BaSrPdO3 (Imm2) was studied in r²SCAN (remark: signs depend on the cell's orientation), where its ionic contribution to the Pockels coefficient r23 equals 4.39 pm/V, its ionic contribution to the Pockels coefficient r33 equals 1.18 pm/V, its ionic contribution to the Pockels coefficient r42 equals -0.48 pm/V, its ionic contribution to the Pockels coefficient r51 equals 0.38 pm/V and its ionic contribution to the Pockels coefficient r13 equals 0.44 pm/V.
trigonal In₂SeS (#156) was studied in r²SCAN and r²SCAN+rVV10 (remark: signs depend on the cell's orientation), where its ionic contribution to the Pockels coefficient r33 equals 0.14 pm/V, its ionic contribution to the Pockels coefficient r51 equals -4.43 pm/V, its ionic contribution to the Pockels coefficient r22 equals -4.09 pm/V and its ionic contribution to the Pockels coefficient r13 equals -0.57 pm/V.
orthorhombic MgCa₂As₂ (#36) was studied in r²SCAN and r²SCAN+rVV10 (remark: signs depend on the cell's orientation), where its ionic contribution to the Pockels coefficient r23 equals 1.02 pm/V, its ionic contribution to the Pockels coefficient r42 equals 0.39 pm/V, its ionic contribution to the Pockels coefficient r13 equals 0.84 pm/V, its ionic contribution to the Pockels coefficient r51 equals -0.12 pm/V and its ionic contribution to the Pockels coefficient r33 equals -0.03 pm/V.
Within r²SCAN, orthorhombic lanthanum tantalate (remark: signs depend on the cell's orientation) is found to have an ionic contribution to the Pockels coefficient r51 of -12.4 pm/V, an ionic contribution to the Pockels coefficient r33 of -8.04 pm/V, an ionic contribution to the Pockels coefficient r13 of -3.97 pm/V, an ionic contribution to the Pockels coefficient r23 of -2.17 pm/V and an ionic contribution to the Pockels coefficient r42 of -0.27 pm/V.
cubic Cd₃MgO₄ (#215) was studied in r²SCAN (remark: signs depend on the cell's orientation), where its ionic contribution to the Pockels coefficient r41 equals -0.72 pm/V.
Na3VO3S (R3c) was studied in r²SCAN (remark: signs depend on the cell's orientation), where its ionic contribution to the Pockels coefficient r13 equals 0.20 pm/V, its ionic contribution to the Pockels coefficient r51 equals 0.02 pm/V, its ionic contribution to the Pockels coefficient r33 equals 0.65 pm/V and its ionic contribution to the Pockels coefficient r22 equals 0.12 pm/V.
Within r²SCAN, Cu3VTe3Se (R3m) (remark: signs depend on the cell's orientation) is found to have an ionic contribution to the Pockels coefficient r33 of -0.57 pm/V, an ionic contribution to the Pockels coefficient r22 of 0.45 pm/V, an ionic contribution to the Pockels coefficient r13 of 0.47 pm/V and an ionic contribution to the Pockels coefficient r51 of 0.07 pm/V.
Within r²SCAN, tetragonal WZn₃N₄ (#121) (remark: signs depend on the cell's orientation) is found to have an ionic contribution to the Pockels coefficient r41 of 0.70 pm/V and an ionic contribution to the Pockels coefficient r63 of 0.52 pm/V.